PBEsol on r2SCAN geometries run on an extra Rh atom in amorphous W39Si23N38, relaxed from the largest voids, mean over sites (remark: not checked against measurements; a learned potential made the glass; the glass settled further at some sites) finished: solution energy (against bulk Rh) = -0.41 eV